Calculated properties

HNEtMe adsorbed on bare monoclinic HfO2(-111), coverage 0.76 per nm², intact
functional: r2SCAN+rVV10
d$_{min}$(N_ads-Hf_surf): 2.40 angstrom
maximum adsorption-induced C–N bond length change: 0.030 angstrom